First-principles data

Formula & Symmetry & Functional & ΔH$_f$ [eV per atom] \\
\hline
FeCoYb$_2$O$_6$ & C2/m, monoclinic & r2SCAN+U & -2.44 \\
La$_4$SeBr$_5$ & C2/m, monoclinic & r2SCAN+rVV10 & -2.00 \\
Li$_5$SbS$_3$I$_2$ & Pnnm, orthorhombic & r2SCAN & -1.22 \\
Pu$_3$AgTl$_2$O$_{12}$ & C2/m, monoclinic & r2SCAN & -1.92 \\